Simulation summary

Rb2 S4 Zn3 [Ibam, orthorhombic] | HSE06 | calculated VBM–CBM gap 3.73 eV
Ge1 N4 Si1 Zn2 [P2₁, monoclinic], Fe_Zn center | the study of a defect in HSE06 (with r2SCAN's lattice and size correction) | donor level below the CBM (HSE06) 2.46 eV | deepest defect energy level above the VBM or below the CBM, whichever is closer (DFT-HSE06) 1.73 eV
AgMg2InTe4 [I-42m] | r2SCAN+rVV10 | B_0 41 GPa
Ga4As3P [P-43m] | r2SCAN | formation energy of the most stable exchange antisite pair 2.78 eV